DFT results

According to HSE03, Ga<sub>2</sub>CuPdCa in #119 (external pressure of 2.5 GPa) has a density of states within about 0.2 eV of the Fermi level of 0.395 states/eV per atom. At the HSE level, TiCo in Pm-3m (-3.6% uniaxial strain along [111], other dimensions held) shows a density of states within about 0.2 eV of the Fermi level of 0.311 states/eV per atom and a spin polarisation near the Fermi level of 56.53 %. According to HSE, Ta<sub>3</sub>VC<sub>3</sub>Si in #160 has a density of states within about 0.2 eV of the Fermi level of 0.419 states/eV per atom. According to vdW-DF, Pb<sub>2</sub>Se<sub>3</sub> in #167 (biaxial ε<sub>∥</sub> = -0.5%, (0001) plane) has a density of states within about 0.2 eV of the Fermi level of 0.888 states/eV per atom. According to DFT-LDA, ZnAg<sub>4</sub>Sr in #187 (biaxial ε<sub>∥</sub> = +1%, (0001) plane) (remark: doubtful) has a density of states within about 0.2 eV of the Fermi level of 0.442 states/eV per atom. At the r²SCAN level, In<sub>4</sub>NSb<sub>3</sub> in #156 shows a density of states within about 0.2 eV of the Fermi level of 0.165 states/eV per atom. According to rMS-RPBEl, Al<sub>4</sub>NiPtAgIr in #47 has a density of states within about 0.2 eV of the Fermi level of 0.318 states/eV per atom. At the PBEsol+SOC level, Al<sub>2</sub>MnFe in #123 shows a density of states within about 0.2 eV of the Fermi level of 0.837 states/eV per atom, a largest spin moment on one atom of 2.176 μB and a largest orbital moment on one atom, in size of 0.041 μB. According to LAK, PdYbAs in #189 (external pressure of 4 GPa) (remark: doubtful: the pseudopotential, basis or grid may have caused an error) has a density of states within about 0.2 eV of the Fermi level of 0.474 states/eV per atom. At the r²SCAN level, Pt5NiGe3 in Amm2 shows a density of states within about 0.2 eV of the Fermi level of 0.264 states/eV per atom. At the DFT-LDA level, Y2Pt4ZnGa3 in P-4m2 (-2.4% uniaxial strain along [110]) shows a density of states within about 0.2 eV of the Fermi level of 0.431 states/eV per atom. According to HLE17, AuNb<sub>4</sub> in #69 has a density of states within about 0.2 eV of the Fermi level of 0.921 states/eV per atom. According to HSE, Mn<sub>2</sub>Au<sub>7</sub> in #162 (remark: not the ground state) has a density of states within about 0.2 eV of the Fermi level of 0.270 states/eV per atom, a spin polarisation near the Fermi level of -20.06 % and a largest spin moment on one atom of 4.509 μB. At the GGA-PBEsol level, NbO<sub>2</sub> in #141 (+3% biaxial strain parallel to (001), zero out-of-plane strain) shows a density of states within about 0.2 eV of the Fermi level of 0.327 states/eV per atom, an energy relative to the unstrained cell of 42.53 meV/atom and a mean in-plane stress, positive in tension of 17.89 GPa. At the rMS-RPBEl level, GeOTe in P21/m shows a density of states within about 0.2 eV of the Fermi level of 0.313 states/eV per atom. According to r²SCAN, W2B3 in Cmcm has a density of states within about 0.2 eV of the Fermi level of 0.363 states/eV per atom, a shear modulus (Hill average) of 166.1 GPa, a Young's modulus (Hill average) of 429.4 GPa, a Poisson's ratio (Hill average) of 0.293, a longitudinal speed of sound in a polycrystal of 6.328 km/s and a transverse speed of sound in a polycrystal of 3.424 km/s.